DFT results

1. α-cristobalite SiO2(101) with 4.9 single silanols per nm², band of the Hf-Cl stretch of Cl bonded to Hf (the lower in wavenumber of 2 such; one mode per cell) at the reacting site after the step Si-O-H* + HfCl4 → Si-O-HfCl3* + HCl (earlier: SiCl4 binds at O-H and loses Cl as HCl, then H2O replaces the grafted group's Cl with OH, releasing HCl (three times)), 1.6 nm² cell: rev-vdW-DF2 (remark: the product may have lower forms) mean length of the stretching bonds 2.401 Å